First-principles data

A Zr dopant on an Al site (ZrAl) in B3 aluminium antimonide (charge +1, no free-carrier scattering, 1e20 defects/cm³) was studied in r²SCAN + T-matrix and Boltzmann transport (remark: this method missed its lab check on dopants that give free carriers; the defect's scattering is probably a little low), where its lattice thermal conductivity at 300 K (with only the defect's force-constant change) equals 24.4 W/(m K).
Within r²SCAN+rVV10//rev-vdW-DF2, CH3CHCH2 adsorbed on Si/Ti-terminated C54-TiSi2(131) (axes a < b < c) (remark: the same calculation in rev-vdW-DF2 missed its lab check on binding energies) is found to have a harmonic free energy of adsorption at 10 Pa (200 °C) of -0.07 eV, a harmonic free energy of adsorption at 10 Pa (300 °C) of 0.22 eV and a harmonic free energy of adsorption at 10 Pa (400 °C) of 0.50 eV.
the third transition state in the aqueous cleavage of the Ge-Ge bond of GeH2-Ge on an edge of a ten-atom cage cut from germanium and capped with H, as on a (100) face (a cluster model of germanium) by water (3 further explicit waters, in pure water, direct path with no adduct; at this point: H transfer) was studied in B3LYP-D4/C-PCM, where its Ge-Ge distance (bond to the leaving group) equals 4.161 Å and its magnitude of the imaginary frequency equals 1417 cm-1.
Within PBEsol ΔSCF on r²SCAN+rVV10 geometries, a Si atom (in SiH; bonded to H, and to 3 Pd of the surface) of reacted SiH2I2 (split into SiH (on Pd), H (on Pd) and 2 × I (on Pd)) on clean (111) surface of palladium (coverage 0.95 per nm²) (remark: its lab check passed, but had no case like this; other products may be lower) is found to have a core-level Si 2p3/2 binding energy (from the Fermi level, calibrated to one measured line) of 99.58 eV.
A C dopant on an O site neighboring an Y dopant on a Zr site (CO–YZr) in HfZrO₄ (hafnium zirconate) (Pc, monoclinic) (polar orthorhombic phase, Hf and Zr in alternate (001) planes, charge 0, spin 1/2, on the O site with 2 Hf and 1 Zr at a mean 2.11 Å, about C1 symmetry, nucleus: Y with 7 O at 2.16 to 2.99 Å and 1 C at 2.52 Å, part of the defect, 2.52 Å from the atom with the most spin) was studied in r²SCAN on HSE06 geometries (remark: this charge is never the stable one), where its net spin on the atom (in its Voronoi cell) equals 0.049 electrons.
Cl bound to the Nb vacancy in Nb₄N₃ (I4/mmm, tetragonal) (the lowest of the inequivalent Nb sites, Cl next to 5 Nb and 8 N, including the vacancy's formation, Cl taken from HCl with release of H2, removed Nb referred to the pure element) was studied in RPBE on rescaled r²SCAN geometries (remark: not checked against measurements), where its solution energy (without zero-point energy) equals 2.72 eV and its solution energy (with zero-point energy from r2SCAN) equals 2.73 eV.
An O atom (of a hydroxyl; neighbours Ga at 1.93 Å (which has 5 O), Zn at 1.98 Å (4 O), Zn at 2.31 Å (5 O); H at 0.972 Å; 0.97 Å from the defect) at interstitial H (charge -1; as a hydroxyl; nearest metals Zn at 2.4 Å, Ga at 2.4 Å, Zn at 2.4 Å, Zn at 2.6 Å and Ga at 3.2 Å) in Ga-Zn-O in the amorphous phase (Ga:Zn at. ratio 1:1) was studied in r²SCAN (remark: not checked against measurements; a learned potential made the glass; metals trap two of the electrons; includes a lasting rearrangement of the glass; without the cell's charged background, about 0.2 eV higher per unit of positive charge; with the core hole its sign may differ), where its initial-state O 1s binding-energy shift (relative to its element's mean in the defect-free film) equals 0.92 eV and its initial-state O 1s binding-energy shift (relative to the same atom without the defect) equals 0.45 eV.
Within HSE06+D3(BJ), an O vacancy near the a-HfO₂/monolayer-MoS₂ interface (2.2 Å into the amorphous HfO2 from interface 2, at a site bonded to 3 Hf) (remark: one site in one model) is found to have a net spin moment (charge state +2) of 0.00 μB and a shortest distance across the vacancy, Hf-Hf (charge state +2) of 3.33 Å.
The etch step (*GeF)(*Si)2SiF + F2(g) → (*Si)2SiF2 + *GeF2 (F2 breaking the Si-Ge dimer bond) on F-terminated Si₀.₅Ge₀.₅(100)-(2×1) with one F per dimer atom (at the Si that starts bonded to F at 1.59, Si at 2.35, Si at 2.35 and Ge at 2.47 Å, whose 2.47 Å bond breaks, 1.22 nm² cell) was studied in RPBE//r²SCAN+rVV10 (remark: not checked against measurements; one random arrangement of the alloy), where its reaction energy (from the separated reactants to the product) equals -6.58 eV.
Within PBEsol ΔSCF on HSE06 geometries, an Al atom (bonded to 3 N at 1.87 to 1.90 Å; 1.9 Å from the defect's centre; 6.2 Å into the Al0.25Ga0.75N from the interface at the N face (000-1) of GaN) at an N vacancy (charge 0; spin moment 1 μB; 6.1 Å into the Al0.25Ga0.75N from the interface at the Ga face (0001) of GaN) in a stack of pseudomorphic Al₀.₂₅Ga₀.₇₅N layer on a GaN(0001) substrate (remark: atoms' shifts narrowly missed their lab check; one small model of the interface; the alloy is an ordered stand-in; the frozen core made Al's shifts 12% off in test molecules) is found to have an initial-state part of the Al 2p shift (relative to the mean line inside the Al0.25Ga0.75N without the defect) of 0.62 eV.
An O atom (bonded to 1 In, 1 Ga and 2 Zn; 3.78 Å from the defect) at interstitial H (charge +1; as a hydroxyl; nearest metals Zn at 2.3 Å, Ga at 2.4 Å, Zn at 2.5 Å, Ga at 2.6 Å and Zn at 3.1 Å) in amorphous In-Ga-Zn oxide (In:Ga:Zn = 1:1:4) was studied in r²SCAN (remark: such values missed their lab check; a learned potential made the glass; includes a lasting rearrangement of the glass), where its quadrupole coupling C_Q of ¹⁷O equals 3.59 MHz and its field-gradient asymmetry η equals 0.63.
The reaction Si-O + HCl → Si-Cl + H-O of one molecule with one Si-O bond in a-SiOCN (11 at.% H, Si₄₀O₄₀N₁₈C₁₀H₁₄ supercell) (at one 1.66 Å bond picked as typical, with the attacked Si bonded to 2 O, 1 N and 1 C, and the leaving O to 2 Si at an angle of 120° to the bond) was studied in r²SCAN on r²SCAN+rVV10 geometries (remark: the same calculation in r2SCAN+rVV10 missed its lab check on reaction energies; the glass is a bond-switching model), where its reaction energy (from the free gas and the empty glass, negative if favourable) equals 2.33 eV.
ZnO (space group P63mc) doped with 2.6×10²¹ cm⁻³ Ti (6.25% of the Zn sublattice) (periodic array of neutral dopants, at the undoped r2SCAN lattice, site symmetry m, no spin-orbit coupling) was studied in TASK on r²SCAN geometries (remark: not checked against measurements; another form is close in energy, and other methods may prefer it), where its share of the conduction band edge on Ti equals 1.9 % and its spin splitting of the conduction band edge (minority minus majority) equals 0.087 eV.
H₂F₃⁻-induced Si–O scission of Si(NH₂)(OH)₂-OSiH₃ (SiON cluster model) in water (3 further explicit waters, etchant at 1 mol/L, associative path) was studied in ωB97M-V/SMD//B3LYP-D4 (remark: this method missed its lab check; probably overstates the barrier, as another protonated group would leave first), where its gas-phase electronic part of the Gibbs energy barrier at 25 °C equals 18.4 kJ/mol, its continuum solvation part of the Gibbs energy barrier at 25 °C equals 20.8 kJ/mol, its zero-point part of the Gibbs energy barrier at 25 °C equals -1.7 kJ/mol, its thermal enthalpy part of the Gibbs energy barrier at 25 °C equals -2.1 kJ/mol and its entropic (-TΔS) part of the Gibbs energy barrier at 25 °C equals 4.6 kJ/mol.
Within r²SCAN+rVV10, the reaction Al-O + HF → Al-F + H-O of one molecule with one Al-O bond in amorphous MgAl2O4 (at one 1.76 Å bond picked for a low transition state, with the attacked Al bonded to 4 O, and the leaving O to 2 Al and 1 Mg at angles of 109° and 151° to the bond) (remark: a learned potential made the glass; other bonds change too) is found to have a zero-point correction to the energy of the molecule beside the bond before it reacts (relative to the free gas and the empty glass) of 0.06 eV.
Within RPBE on r²SCAN geometries, a Pt dopant on a Ti site (PtTi) in Ti₂AlC (P6₃/mmc, hexagonal) (remark: not checked against measurements) is found to have a solution energy (against bulk Pt and bulk Ti) of 1.64 eV.